## Mo₂C (Pbcn, no. 60), Oᵢ migration, O surrounded by 4 Mo and 3 C at the rate-determining saddle point for three-dimensional diffusion
r2SCAN meta-GGA results
O Bader charge: -1.12 e
O Bader volume: 8.0 Å³

## bromellite (BeO), Nᵢ defect, net charge -1 e
HSE06 hybrid DFT results
distance between N and its nearest O neighbour: 1.39 angstrom
N–O stretching force constant for the nearest O atom: 39.0 eV/Å²
distance between N and its 2 nearest Be neighbours: 1.57 angstrom
radial force constant kr between N and each of its 2 nearest Be neighbours: 16.5 eV/Å²
N–Be distance (3rd nearest Be atom): 1.66 angstrom
N–Be stretching force constant for the 3rd nearest Be atom: 8.6 eV/Å²

## gaseous Ni(PH3), name: (phosphine)nickel
binary-encounter-Bethe (BEB) theory on G0W0 levels//ωB97X-D3(BJ) results
remark: not checked against measurements
total ionization cross section at an incident electron energy of 8 eV: 0.732 Å²
total ionization cross section at an incident electron energy of 10 eV: 1.58 Å²
total ionization cross section at an incident electron energy of 12 eV: 2.35 Å²
total ionization cross section at an incident electron energy of 15 eV: 3.68 Å²
total ionization cross section at an incident electron energy of 20 eV: 5.84 Å²
total ionization cross section at an incident electron energy of 30 eV: 8.69 Å²

## monoclinic HfO₂ (P2₁/c, no. 14), Se_{O} defect, q = +1, S = 1/2, 3-fold coordinated O site with a mean Hf–O distance of 2.08 Å, approximate C1 symmetry
DD-PBE0 on HSE06 geometries results
remark: this charge is never the stable one
total spin population on the Hf atoms: 0.04 electrons
total spin population on the O atoms: 0.42 electrons
total spin population on the Se atoms: 0.54 electrons

## O dangling bond (backed by one Si) near the interface of SiO₂ on Si₀.₅Ge₀.₅(001) strained to Si, 5.3 Å into the amorphous SiO2 from interface 1, total charge 0, reaction: O-H + H′2 → O-H′ + HH′
r2SCAN+rVV10 + transition-state theory with a kT/h prefactor results
remark: one path at one site in one model; the products have a lower arrangement; the same calculation in HSE06 missed its lab check
base-10 logarithm of the reverse rate constant (s⁻¹) including zero-point energy at 125 °C: -22.1
base-10 logarithm of the reverse rate constant (s⁻¹) including zero-point energy at 400 °C: -7.6

## GaN (P6₃mc, no. 186), Be on Ga's site at the threading mixed (a+c) dislocation, Burgers vector b = 1/3⟨11-23⟩, ξ ∥ [0001], glide plane (1-100), most stable core structure found, defect spacing of 10.4 Å along the dislocation line
HSE06 on r2SCAN geometries results
remark: not checked against measurements
most stable charge state at the dislocation core with the Fermi level at mid-gap: -1 e
equilibrium charge state q in the bulk for EF = E_VBM + Eg/2: -1 e
charge transition level ε(0/-1) at the dislocation core, relative to the bulk VBM: 1.26 eV
(0/-1) transition level above the bulk valence band maximum for the defect in bulk material: 0.39 eV

## Mo(110)-electrode/monoclinic HfO₂(010)/Mo(110)-electrode structure, O atom (bonded to 2 Hf at 2.08 to 2.10 Å and 2 Mo at 2.15 to 2.23 Å; 2.9 Å from the defect's centre; 1.8 Å into the monoclinic HfO2(010) from the electrode's outer plane) at N on O's site (1.4 Å outside the electrode's outer plane) in a stack
PBEsol ΔSCF on r2SCAN geometries results
remark: atoms' shifts narrowly missed their lab check; one small model of the interface
O 1s CLS vs. the same atom with the defect absent: 0.11 eV
initial-state term of ΔEB(O 1s) relative to the same atom in the defect-free model: 0.11 eV
final-state relaxation contribution to the O 1s BE shift vs. the same atom with no defect: 0.00 eV

## the reaction Cu(dmap)2* → Cu(CH3N(CH3)CH2C(CH3)O)(dmap)* + H* on Al-terminated θ-CuAl2(001), dmap: 1-dimethylamino-2-propoxide
r2SCAN+rVV10//rev-vdW-DF2 results
remark: this method puts whole depositions too far uphill; a bond is so stretched that an adsorbate may be little more than its pieces
energy change of the surface reaction, each species adsorbed on its own: 0.46 eV